DFT results

copper in Fm-3m, substitutional-interstitial Al-N pair (Al on the Cu site), supercell size: 108 sites / RPBE on rescaled r2SCAN geometries (remark: not checked against measurements; only an order of magnitude, with no vibrational entropy) / log₁₀ K_pair at 100 °C (dilute-limit equilibrium ratio of pair concentration to the product of isolated-solute concentrations, all per host atom): 6.3 / log₁₀ K_pair at 400 °C (dilute-limit equilibrium ratio of pair concentration to the product of isolated-solute concentrations, all per host atom): 3.8